DFT results

In3Zn (Pm-3m) | DFT-LDA (remark: without LO-TO splitting) | top optical phonon: 131 cm⁻¹
orthorhombic ordered YSb0.2As0.8 (Immm, No. 71) | SevenNet-0 (machine-learned potential) (remark: without LO-TO splitting) | top optical phonon: 183 cm⁻¹
Ga3Al2As3P2 (Cm) | HSE (remark: without LO-TO splitting) | top optical phonon: 435 cm⁻¹
hexagonal NaBC (P-6m2, No. 187) | DFT-LDA (remark: without LO-TO splitting) | top optical phonon: 1117 cm⁻¹
orthorhombic calcium indate (Cmcm, No. 63), +1% (100) biaxial strain | HSE (remark: without LO-TO splitting) | top optical phonon: 621 cm⁻¹
cubic potassium hexaiodotellurate (Fm-3m, No. 225) | HSE (remark: without LO-TO splitting) | top optical phonon: 162 cm⁻¹
Ta2AlC MAX phase (P6_3/mmc, No. 194), -3% (11-20) biaxial strain, out-of-plane dimension fixed | PET-MAD-S 1.6 (machine-learned potential) (remark: without LO-TO splitting) | top optical phonon: 660 cm⁻¹
MnPd2Pb (Fm-3m), on the lattice of MnPd2Sn | MACE-MPA-0 (machine-learned potential) (remark: without LO-TO splitting) | top optical phonon: 164 cm⁻¹